DFT results

Q: What does DFT (r2SCAN) give for Ca2HfZrO6 (space group P21/c)?
A: The root-mean-square displacement of calcium atoms along a at 298 K is 0.082 angstrom, the square root of the b-axis mean-square displacement of Ca at 298 K is 0.079 angstrom, the rms displacement of Ca along c at 298 K is 0.089 angstrom, the root-mean-square displacement of hafnium atoms along a at 298 K is 0.057 angstrom, the square root of the b-axis mean-square displacement of Hf at 298 K is 0.055 angstrom and the rms displacement of Hf along c at 298 K is 0.056 angstrom.

Q: What does DFT (r2SCAN) give for YRh2Si2 (space group I4/mmm)?
A: The rms displacement of Y along c at 298 K is 0.073 angstrom, the root-mean-square displacement of yttrium perpendicular to the c axis at 298 K is 0.072 angstrom, the rms displacement of Rh along c at 298 K is 0.066 angstrom, the root-mean-square displacement of rhodium perpendicular to the c axis at 298 K is 0.055 angstrom, the rms displacement of Si along c at 298 K is 0.066 angstrom and the root-mean-square displacement of silicon perpendicular to the c axis at 298 K is 0.065 angstrom.

Q: What does r2SCAN+U give for Bi2CoSnO6 (space group P21/c)?
A: The root-mean-square displacement of bismuth atoms along a at 298 K is 0.078 angstrom, the square root of the b-axis mean-square displacement of Bi at 298 K is 0.080 angstrom, the rms displacement of Bi along c at 298 K is 0.097 angstrom, the root-mean-square displacement of cobalt atoms along a at 298 K is 0.076 angstrom, the square root of the b-axis mean-square displacement of Co at 298 K is 0.084 angstrom and the rms displacement of Co along c at 298 K is 0.073 angstrom.

Task: estimate the DFT (r2SCAN) result for SrCaAg2P2 (space group P-3m1).
Answer: rms displacement of Sr along c at 298 K 0.093 angstrom, root-mean-square displacement of strontium perpendicular to the c axis at 298 K 0.100 angstrom, rms displacement of Ca along c at 298 K 0.096 angstrom, root-mean-square displacement of calcium perpendicular to the c axis at 298 K 0.110 angstrom, rms displacement of Ag along c at 298 K 0.124 angstrom and root-mean-square displacement of silver perpendicular to the c axis at 298 K 0.098 angstrom

Q: What does DFT (r2SCAN) give for triclinic Ca2AgF6 (space group P-1)?
A: The root-mean-square displacement of fluorine atoms along a at 298 K is 0.110 angstrom, the square root of the b-axis mean-square displacement of F at 298 K is 0.109 angstrom and the rms displacement of F along c at 298 K is 0.102 angstrom.

Q: What does r2SCAN+rVV10 give for orthorhombic AlBS3 (space group Cmc21)?
A: The root-mean-square displacement of sulfur atoms along a at 298 K is 0.077 angstrom, the square root of the b-axis mean-square displacement of S at 298 K is 0.092 angstrom and the rms displacement of S along c at 298 K is 0.077 angstrom.

Q: What does DFT (r2SCAN) give for orthorhombic SrGaO(BO3) (space group Pccn)?
A: The root-mean-square displacement of boron atoms along a at 298 K is 0.086 angstrom, the square root of the b-axis mean-square displacement of B at 298 K is 0.102 angstrom, the rms displacement of B along c at 298 K is 0.096 angstrom, the root-mean-square displacement of oxygen atoms along a at 298 K is 0.111 angstrom, the square root of the b-axis mean-square displacement of O at 298 K is 0.122 angstrom and the rms displacement of O along c at 298 K is 0.100 angstrom.

Q: What does r2SCAN+U give for rhombohedral Sr3CoInO6 (space group R-3c)?
A: The rms displacement of Sr along c at 298 K is 0.072 angstrom, the root-mean-square displacement of strontium perpendicular to the c axis at 298 K is 0.071 angstrom, the rms displacement of Co along c at 298 K is 0.052 angstrom, the root-mean-square displacement of cobalt perpendicular to the c axis at 298 K is 0.057 angstrom, the rms displacement of In along c at 298 K is 0.054 angstrom and the root-mean-square displacement of indium perpendicular to the c axis at 298 K is 0.067 angstrom.

Q: What does r2SCAN+U give for trigonal CoRhAsO6 (space group P-31c)?
A: The rms displacement of Co along c at 298 K is 0.072 angstrom, the root-mean-square displacement of cobalt perpendicular to the c axis at 298 K is 0.067 angstrom, the rms displacement of Rh along c at 298 K is 0.060 angstrom, the root-mean-square displacement of rhodium perpendicular to the c axis at 298 K is 0.048 angstrom, the rms displacement of As along c at 298 K is 0.064 angstrom and the root-mean-square displacement of arsenic perpendicular to the c axis at 298 K is 0.053 angstrom.

Task: estimate the DFT (r2SCAN) result for orthorhombic ZnCrO4 (space group Cmcm).
Answer: root-mean-square displacement of oxygen atoms along a at 298 K 0.093 angstrom, square root of the b-axis mean-square displacement of O at 298 K 0.097 angstrom and rms displacement of O along c at 298 K 0.098 angstrom

Task: estimate the DFT (r2SCAN) result for orthorhombic YPtGa (space group Pnma).
Answer: root-mean-square displacement of gallium atoms along a at 298 K 0.105 angstrom, square root of the b-axis mean-square displacement of Ga at 298 K 0.081 angstrom and rms displacement of Ga along c at 298 K 0.082 angstrom

Task: estimate the DFT (r2SCAN) result for orthorhombic LaIr2B2 (space group Fddd).
Answer: root-mean-square displacement of boron atoms along a at 298 K 0.092 angstrom, square root of the b-axis mean-square displacement of B at 298 K 0.077 angstrom and rms displacement of B along c at 298 K 0.080 angstrom

Q: What does r2SCAN+rVV10 give for trigonal WMoTe3Se (space group P3m1)?
A: The rms displacement of Se along c at 298 K is 0.075 angstrom and the root-mean-square displacement of selenium perpendicular to the c axis at 298 K is 0.081 angstrom.

Q: What does DFT (r2SCAN) give for monoclinic Na2Er2O(BO3)2 (space group P21/c)?
A: The root-mean-square displacement of sodium atoms along a at 298 K is 0.103 angstrom, the square root of the b-axis mean-square displacement of Na at 298 K is 0.134 angstrom, the rms displacement of Na along c at 298 K is 0.114 angstrom, the root-mean-square displacement of erbium atoms along a at 298 K is 0.067 angstrom, the square root of the b-axis mean-square displacement of Er at 298 K is 0.061 angstrom and the rms displacement of Er along c at 298 K is 0.067 angstrom.

Task: estimate the DFT (r2SCAN) result for Cu3NbSeS3 (space group R3m).
Answer: rms displacement of Cu along c at 298 K 0.118 angstrom, root-mean-square displacement of copper perpendicular to the c axis at 298 K 0.121 angstrom, rms displacement of Nb along c at 298 K 0.077 angstrom, root-mean-square displacement of niobium perpendicular to the c axis at 298 K 0.078 angstrom, rms displacement of Se along c at 298 K 0.085 angstrom and root-mean-square displacement of selenium perpendicular to the c axis at 298 K 0.106 angstrom

Task: estimate the DFT (r2SCAN) result for SrNiIn4 (space group Cmcm).
Answer: root-mean-square displacement of strontium atoms along a at 298 K 0.098 angstrom, square root of the b-axis mean-square displacement of Sr at 298 K 0.096 angstrom, rms displacement of Sr along c at 298 K 0.106 angstrom, root-mean-square displacement of nickel atoms along a at 298 K 0.096 angstrom, square root of the b-axis mean-square displacement of Ni at 298 K 0.097 angstrom and rms displacement of Ni along c at 298 K 0.095 angstrom

Task: estimate the DFT (r2SCAN) result for weberite-type Sm3TaO7 (space group C2221).
Answer: root-mean-square displacement of samarium atoms along a at 298 K 0.075 angstrom, square root of the b-axis mean-square displacement of Sm at 298 K 0.069 angstrom, rms displacement of Sm along c at 298 K 0.065 angstrom, root-mean-square displacement of tantalum atoms along a at 298 K 0.066 angstrom, square root of the b-axis mean-square displacement of Ta at 298 K 0.055 angstrom and rms displacement of Ta along c at 298 K 0.056 angstrom

Task: estimate the r2SCAN+U result for BaMnAlF7 (space group C2/c).
Answer: root-mean-square displacement of aluminum atoms along a at 298 K 0.088 angstrom, square root of the b-axis mean-square displacement of Al at 298 K 0.082 angstrom, rms displacement of Al along c at 298 K 0.083 angstrom, root-mean-square displacement of fluorine atoms along a at 298 K 0.124 angstrom, square root of the b-axis mean-square displacement of F at 298 K 0.116 angstrom and rms displacement of F along c at 298 K 0.118 angstrom

Q: What does r2SCAN+rVV10 give for monoclinic CsHg5Cl11 (space group C2/m)?
A: The root-mean-square displacement of chlorine atoms along a at 298 K is 0.180 angstrom, the square root of the b-axis mean-square displacement of Cl at 298 K is 0.179 angstrom and the rms displacement of Cl along c at 298 K is 0.170 angstrom.

Task: estimate the DFT (r2SCAN) result for tetragonal RuOF (space group P42/m).
Answer: rms displacement of Ru along c at 298 K 0.054 angstrom, root-mean-square displacement of ruthenium perpendicular to the c axis at 298 K 0.059 angstrom, rms displacement of O along c at 298 K 0.064 angstrom, root-mean-square displacement of oxygen perpendicular to the c axis at 298 K 0.078 angstrom, rms displacement of F along c at 298 K 0.076 angstrom and root-mean-square displacement of fluorine perpendicular to the c axis at 298 K 0.100 angstrom

Q: What does DFT (r2SCAN) give for monoclinic Ba2TiO4 (space group P21/c)?
A: The root-mean-square displacement of oxygen atoms along a at 298 K is 0.124 angstrom, the square root of the b-axis mean-square displacement of O at 298 K is 0.115 angstrom and the rms displacement of O along c at 298 K is 0.126 angstrom.

Task: estimate the DFT (r2SCAN) result for orthorhombic Al10Ge2O19 (space group Cmc21).
Answer: root-mean-square displacement of oxygen atoms along a at 298 K 0.070 angstrom, square root of the b-axis mean-square displacement of O at 298 K 0.081 angstrom and rms displacement of O along c at 298 K 0.077 angstrom

Task: estimate the r2SCAN+U+rVV10 result for Tl2MnF5·H2O (space group Cmcm).
Answer: root-mean-square displacement of thallium atoms along a at 298 K 0.155 angstrom, square root of the b-axis mean-square displacement of Tl at 298 K 0.155 angstrom, rms displacement of Tl along c at 298 K 0.144 angstrom, root-mean-square displacement of manganese atoms along a at 298 K 0.124 angstrom, square root of the b-axis mean-square displacement of Mn at 298 K 0.120 angstrom and rms displacement of Mn along c at 298 K 0.084 angstrom

Q: What does DFT (r2SCAN) give for monoclinic Eu5Ru2O12 (space group C2/m)?
A: The root-mean-square displacement of oxygen atoms along a at 298 K is 0.080 angstrom, the square root of the b-axis mean-square displacement of O at 298 K is 0.079 angstrom and the rms displacement of O along c at 298 K is 0.082 angstrom.